Computed values

Within r²SCAN, AsHf3Mo3P2 in P-62m is found to have a wavelength (dip in reflectance) of 450 nm and a reflectance (dip in reflectance) of 48 %.

Within r2SCAN+rVV10, S4SbTi in P2/m is found to have a wavelength (dip in reflectance) of 440 nm and a reflectance (dip in reflectance) of 25 %.

As2BaCu2 in I4/mmm was studied in r²SCAN, where its wavelength (dip in reflectance) equals 450 nm and its reflectance (dip in reflectance) equals 29 %.

Within r²SCAN, AuBa4Pt2 in I-42d is found to have a wavelength (dip in reflectance) of 520 nm and a reflectance (dip in reflectance) of 19 %.

In2Zn in Fm-3m was studied in r²SCAN, where its wavelength (dip in reflectance) equals 410 nm and its reflectance (dip in reflectance) equals 73 %.

CuIrSc2 in P4/mmm was studied in r²SCAN, where its wavelength (dip in reflectance) equals 460 nm and its reflectance (dip in reflectance) equals 36 %.

CuGe2SrZn in I-4m2 was studied in r²SCAN, where its wavelength (dip in reflectance) equals 690 nm and its reflectance (dip in reflectance) equals 42 %.

C2HfSb2Ti3 in P3m1 was studied in r²SCAN, where its wavelength (dip in reflectance) equals 460 nm and its reflectance (dip in reflectance) equals 40 %.

AgAl2Fe in P4/mmm was studied in r²SCAN, where its wavelength (dip in reflectance) equals 550 nm and its reflectance (dip in reflectance) equals 43 %.

Within r²SCAN, AgAl2Ni3Zr2 in P3m1 is found to have a wavelength (dip in reflectance) of 700 nm and a reflectance (dip in reflectance) of 40 %.

Within r²SCAN, TiRh6Al in P4/mmm is found to have a wavelength (dip in reflectance) of 480 nm and a reflectance (dip in reflectance) of 64 %.

Within r²SCAN, ordered Ba0.8Sr0.2Au in P4/mmm is found to have a wavelength (dip in reflectance) of 430 nm and a reflectance (dip in reflectance) of 15 %.

Within r²SCAN, SrZnGa in Imm2 is found to have a wavelength (dip in reflectance) of 410 nm and a reflectance (dip in reflectance) of 50 %.

ScMg3 in Pm-3m was studied in r²SCAN, where its wavelength (dip in reflectance) equals 560 nm and its reflectance (dip in reflectance) equals 48 %.

Ga2Al in P4/mmm was studied in r²SCAN, where its wavelength (dip in reflectance) equals 470 nm and its reflectance (dip in reflectance) equals 72 %.

Ge4Sn2Te7 in R-3m was studied in r2SCAN+rVV10, where its wavelength (dip in reflectance) equals 440 nm and its reflectance (dip in reflectance) equals 62 %.